Calculated properties

| formula | space group | functional | result |
|---|---|---|---|
| Ca2BiMnO6 | P21/m | r2SCAN+U | electric field gradient Vzz at Bi -22.3 ×10²¹ V/m²; EFG asymmetry parameter η at the Bi site 0.45; magnitude of CQ(Bi) 227 MHz; Bi NQR frequency ν_NQR (highest line) 37.3 MHz; electric field gradient Vzz at Mn -2.48 ×10²¹ V/m²; EFG asymmetry parameter η at the Mn site 0.57 |
| NbV2Ga2 | P4/mbm | r²SCAN | electric field gradient Vzz at Nb 1.69 ×10²¹ V/m²; EFG asymmetry parameter η at the Nb site 0.52; magnitude of CQ(Nb) 13.0 MHz; Nb NQR frequency ν_NQR (highest line) 2.13 MHz; electric field gradient Vzz at V -2.15 ×10²¹ V/m²; EFG asymmetry parameter η at the V site 0.91 |
| YZr4Zn5 | P4/mmm | r²SCAN | electric field gradient Vzz at Y -5.33 ×10²¹ V/m²; EFG asymmetry parameter η at the Y site 0.00 |
| Rh2NiAl | P4/mmm | r²SCAN | electric field gradient Vzz at Al 0.23 ×10²¹ V/m²; EFG asymmetry parameter η at the Al site 0.00; magnitude of CQ(Al) 0.822 MHz; Al NQR frequency ν_NQR (highest line) 0.247 MHz |
| La2AgBiS5 | Pnma | r²SCAN | electric field gradient Vzz at Ag 9.74 ×10²¹ V/m²; EFG asymmetry parameter η at the Ag site 0.96; electric field gradient Vzz at Bi -1.04 ×10²¹ V/m²; EFG asymmetry parameter η at the Bi site 0.23; magnitude of CQ(Bi) 10.7 MHz; Bi NQR frequency ν_NQR (highest line) 1.77 MHz |
| La6CSe5 | C2/m | r2SCAN+rVV10 | electric field gradient Vzz at C 0.12 ×10²¹ V/m²; EFG asymmetry parameter η at the C site 0.27 |
| ZrFeC | P-62m | r²SCAN | electric field gradient Vzz at Zr -1.09 ×10²¹ V/m²; EFG asymmetry parameter η at the Zr site 0.77; magnitude of CQ(Zr) 4.64 MHz; Zr NQR frequency ν_NQR (highest line) 1.28 MHz; electric field gradient Vzz at Fe -2.76 ×10²¹ V/m²; EFG asymmetry parameter η at the Fe site 0.06 |
| SrSb2Te4 | Cmcm | r2SCAN+rVV10 | electric field gradient Vzz at Sr 4.60 ×10²¹ V/m²; EFG asymmetry parameter η at the Sr site 0.25; magnitude of CQ(Sr) 33.9 MHz; Sr NQR frequency ν_NQR (highest line) 5.62 MHz; electric field gradient Vzz at Sb -4.26 ×10²¹ V/m²; EFG asymmetry parameter η at the Sb site 0.08 |
| Na3TlTh2Te6 | C2/m | r2SCAN+rVV10 | electric field gradient Vzz at Tl 6.96 ×10²¹ V/m²; EFG asymmetry parameter η at the Tl site 0.27; electric field gradient Vzz at Th -8.31 ×10²¹ V/m²; EFG asymmetry parameter η at the Th site 0.72; magnitude of CQ(Th) 625 MHz; Th NQR frequency ν_NQR (highest line) 173 MHz |
| HfMnSi | P-62m | r²SCAN | electric field gradient Vzz at Hf -3.78 ×10²¹ V/m²; EFG asymmetry parameter η at the Hf site 0.68; magnitude of CQ(Hf) 308 MHz; Hf NQR frequency ν_NQR (highest line) 62.8 MHz; electric field gradient Vzz at Mn 1.51 ×10²¹ V/m²; EFG asymmetry parameter η at the Mn site 0.01 |
| MnVSe4 | C2/m | r2SCAN+rVV10 | electric field gradient Vzz at Mn 1.61 ×10²¹ V/m²; EFG asymmetry parameter η at the Mn site 0.30; magnitude of CQ(Mn) 12.9 MHz; Mn NQR frequency ν_NQR (highest line) 3.80 MHz; electric field gradient Vzz at V 3.78 ×10²¹ V/m²; EFG asymmetry parameter η at the V site 0.41 |
| V2Mo2Al | C2/m | r²SCAN | electric field gradient Vzz at Al 0.05 ×10²¹ V/m²; EFG asymmetry parameter η at the Al site 0.28; magnitude of CQ(Al) 0.160 MHz; Al NQR frequency ν_NQR (highest line) 0.047 MHz |